Calculated properties

crystal	symmetry	case	functional	remark	energy of formation [eV]
TiSn3S2Se6	P3m1	neutral Ti-on-Sn antisite (site 2 of 3), 36-atom cell, from the pure elements	MACE-MPA-0+D3(BJ) (machine-learned potential)	-	-1.87
Hf3S3Se2Te	-	neutral point defect S_Se (site 1 of 2) in a sheet, 27-atom supercell, elemental reference states	r²SCAN	-	-0.43
tetragonal Be12W	I4/mmm, #139	neutral point defect Vac_Be (10-fold site), supercell of 52 atoms, under beryllium-rich conditions	OFR2	doubtful: it includes the strain energy of another functional's geometry	1.47
triclinic F4H5InNO	P-1, #2	neutral point defect Vac_H (site 2 of 5), 24-atom supercell, elemental reference states	r²SCAN	-	3.40
rhombohedral GeSc2Se	R-3m, #166	neutral point defect Vac_Ge, 28-atom supercell, elemental reference states	PET-MAD-S 1.6 (machine-learned potential)	-	2.12
hexagonal AuInSn	P6_3mc, #186	neutral point defect Vac_Sn, 24-atom supercell, elemental reference states	r²SCAN	-	0.71
hexagonal BaGa6Ni4	P-6m2, #187	neutral point defect Vac_Ga (12-fold site), 33-atom supercell, elemental reference states	r²SCAN	-	1.48
rhombohedral As4Ga7N3	R3, #146	neutral point defect Vac_Ga (site 1 of 3), 42-atom supercell, elemental reference states	MACE-MPA-0+D3(BJ) (machine-learned potential)	-	1.74
In5GaP3As3	Pm	neutral Ga interstitial, 24-atom cell, from the pure elements	SOGGA	-	1.95
monoclinic ordered Sn0.375Si0.125Ge0.5	Cm, #8	neutral point defect Vac_Sn (site 1 of 6), 48-atom supercell, elemental reference states	PET-OMat-S (machine-learned potential)	doubtful: a label or description may not fit the structure that was computed	1.68
orthorhombic Cu3Sr5	Fmmm, #69	neutral point defect Vac_Cu (8-fold site), supercell of 32 atoms, under copper-rich conditions	HSE	doubtful: it includes the strain energy of another functional's geometry	0.41
monoclinic P3Tc2	C2/m, #12	neutral point defect Vac_Tc (6-fold site), supercell of 30 atoms, under phosphorus-rich conditions	r2SCAN+rVV10	doubtful: it includes the strain energy of another functional's geometry	1.85